Ga₇AlAs₈ (F-43m), H on the As site, ordered alloy, 16e Wyckoff site, 4-fold Ga coordination, average bond length 2.46 Å by r2SCAN with HSE06 band edges => highest stable charge 2 e, lowest stable charge -2 e
tungsten trioxide (P2₁/c), interstitial Ru atom by HSE06 hybrid DFT (remark: a lower state may be missing; a further charge may be stable; this method missed its lab check) => highest stable charge 6 e, lowest stable charge 0.00 e
MgAl2O4 spinel (Fd-3m), interstitial Zn by r2SCAN with HSE06 band edges (remark: a lower state may be missing; a further charge may be stable) => highest stable charge 2 e
rhombohedral Sb2Te3 (R-3m), interstitial Li by HSE06 hybrid DFT (remark: a lower state may be missing; this method missed its lab check) => highest stable charge 1 e, lowest stable charge 0.00 e